Calculations on Os on Zr's site in ZrB2 (P6/mmm) with r2SCAN meta-GGA yield a Bader charge of Os of 0.08 e, a magnetic moment of Os of 0 μB, a relaxation volume of -5.9 Å³, a shortest Os-B distance of 2.52 Å and a shortest Os-Zr distance of 3.15 Å.